| compound | space group | functional | result |
|---|---|---|---|
| hexagonal CsTaSe3 | P63mc | r²SCAN+rVV10 | avg. Bader vol. (Cs) 36.0 Å³; avg. Bader vol. (Ta) 13.3 Å³; avg. Bader vol. (Se) 33.8 Å³ |
| LaY2Ni4Ga2 | C2/m | r²SCAN | bulk modulus B0 99 GPa |
| tetragonal BaAuBi | I41md | r²SCAN+rVV10 | optical absorption per unit volume of a small spherical particle in water between 400 and 700 nm 18 μm²/μm³; optical absorption per unit volume of a small spherical particle in water between 700 and 1350 nm 3.2 μm²/μm³ |
| hexagonal Ti3InC2 | P63/mmc | r²SCAN | mean imaginary part of the interband dielectric function from 800 to 2500 nm 24 |
| MoNi2Si3 | Pmc21 | r²SCAN | calculated energy gap 0.00 eV |
| monoclinic Yb2Te4O11 | C2/c | r²SCAN | stiffness coefficient c46 -14.0 GPa |
| orthorhombic CsSm2AgS4 | Cmcm | r²SCAN+rVV10 | 5p-projected electron count per Cs site in the occupied bands 6.0; barycentre of the filled part of the Cs 5p band referenced to the valence band edge Ev -7.66 eV; 4d-projected electron count per Ag site in the occupied bands 9.7; barycentre of the filled part of the Ag 4d band referenced to the valence band edge Ev -3.64 eV; 5d-projected electron count per Sm site in the occupied bands 1.8; 3p-projected electron count per S site in the occupied bands 4.9 |
| orthorhombic Ba2AsS3Cl | Pnma | r²SCAN+rVV10 | barycentre of the filled part of the S 3p band referenced to the valence band edge Ev -1.82 eV; 3p-projected electron count per Cl site in the occupied bands 5.8; barycentre of the filled part of the Cl 3p band referenced to the valence band edge Ev -2.89 eV |
| ZrMnAs | I4/mmm | r²SCAN | 4p-projected electron count per As site in the occupied bands 3.9; mean energy of the filled arsenic 4p states measured from the Fermi level -4.61 eV |
| rhombohedral AgAu4ZnAl2 | R-3m | r²SCAN | reflection dip wavelength λ_dip 490 nm; reflectivity at the dip wavelength 69 % |
| tetragonal Ca2Mg | I4/mmm | r²SCAN | ρλ product along the least favorable axis 13.4 ×10⁻¹⁶ Ω m² |
| apatite-type Cd5(PO4)3Cl | - | r²SCAN | P-site Vzz 1.05 ×10²¹ V/m²; η of the EFG at P 0.27; Cl-site Vzz -14.1 ×10²¹ V/m²; η of the EFG at Cl 0.00; size of the Cl NMR quadrupolar coupling CQ 27.9 MHz; highest NQR transition frequency for Cl 14.0 MHz |